Calculated properties

When an In atom (bonded to 6 O; 3.97 Å from the defect) at interstitial H (charge -1; as H on metal; nearest metals In at 1.8 Å, In at 2.3 Å, In at 2.5 Å, In at 3.1 Å and In at 3.1 Å) in amorphous In-Zn oxide (In:Zn = 5:1) is calculated with HSE06 on r²SCAN geometries (remark: such values missed their lab check, which had only other elements; a learned potential made the glass; usually not the lowest form at this charge; includes a lasting rearrangement of the glass), the quadrupole coupling C_Q of ¹¹⁵In is 327 MHz.
When an In atom (bonded to 6 O at 2.09 to 2.34 Å) in amorphous InGaO_x (In/Ga = 2/1) (sample 7, generated by quenching, no defect introduced) is calculated with LAK on r²SCAN geometries (remark: such values missed their lab check, which had only other elements; a learned potential made the glass), the quadrupole coupling C_Q of ¹¹⁵In is -198 MHz.
We ran HSE06 on r²SCAN geometries on an In atom (with a share of the trapped electrons; neighbours O at 2.15, 2.19, 2.24 and 2.24 Å; nearest metal Ga at 2.66 Å; 4.97 Å from the defect) at interstitial H (charge -1; as a hydroxyl; nearest metals Zn at 2.4 Å, Ga at 2.4 Å, In at 2.6 Å, In at 2.8 Å and Zn at 3.0 Å) in In-Ga-Zn oxide (amorphous, 2:1:3 metal atomic ratio) (remark: such values missed their lab check, which had only other elements; a learned potential made the glass; metals trap two of the electrons, and in HSE06 such forms are almost never as stable as charge +1; the sign means little, as η is near 1) and found that its quadrupole coupling C_Q of ¹¹⁵In is 254 MHz and its field-gradient asymmetry η is 0.96.
We ran r2SCAN on an In atom (bonded to 5 O; 3.61 Å from the defect) at interstitial H (charge -1; as H on metal; nearest metals In at 1.9 Å, In at 2.0 Å, In at 2.8 Å, In at 3.3 Å and In at 3.6 Å) in In<sub>2</sub>O<sub>3</sub> in the amorphous phase (remark: such values missed their lab check, which had only other elements; a learned potential made the glass; usually not the lowest form at this charge) and found that its quadrupole coupling C_Q of ¹¹⁵In is 257 MHz and its field-gradient asymmetry η is 0.36.
We ran r²SCAN with semicore states on an In atom (bonded to 6 O at 2.14 to 2.23 Å) in In-Ga-Zn oxide (amorphous, 2:3:1 metal atomic ratio) (sample 6, generated by quenching, no defect introduced) (remark: such values missed their lab check, which had only other elements; a learned potential made the glass) and found that its quadrupole coupling C_Q of ¹¹⁵In is -166 MHz.
When an In atom (bonded to 4 O at 2.05 to 2.17 Å) in amorphous In-Zn oxide (In:Zn = 2:1) (defect-free, quenched sample 4) is calculated with r²SCAN with semicore states (remark: such values missed their lab check, which had only other elements; a learned potential made the glass), the quadrupole coupling C_Q of ¹¹⁵In is -313 MHz.
We ran r2SCAN on an In atom (bonded to 5 O; 3.27 Å from the defect) at interstitial H (charge -1; as H on metal; nearest metals Zn at 1.6 Å, In at 2.0 Å, In at 3.3 Å, In at 3.3 Å and Zn at 3.4 Å) in In-Ga-Zn oxide (amorphous, 5:1:6 metal atomic ratio) (remark: such values missed their lab check, which had only other elements; a learned potential made the glass; usually not the lowest form at this charge) and found that its quadrupole coupling C_Q of ¹¹⁵In is -204 MHz and its field-gradient asymmetry η is 0.11.
When an In atom (bonded to 5 O; 3.59 Å from the defect) at interstitial H (charge +1; as a hydroxyl; nearest metals Ga at 2.4 Å, In at 2.5 Å, In at 2.8 Å, In at 2.9 Å and In at 3.0 Å) in amorphous In-Ga-Zn oxide (In:Ga:Zn = 3:2:1) is calculated with LAK on r²SCAN geometries (remark: such values missed their lab check, which had only other elements; a learned potential made the glass), the quadrupole coupling C_Q of ¹¹⁵In is 243 MHz.
When an In atom (bonded to 6 O at 2.16 to 2.26 Å) in amorphous In-Ga-Zn oxide (In:Ga:Zn = 3:1:1) (defect-free, quenched sample 6) is calculated with r²SCAN with semicore states (remark: such values missed their lab check, which had only other elements; a learned potential made the glass; the sign means little, as η is near 1), the quadrupole coupling C_Q of ¹¹⁵In is 109 MHz.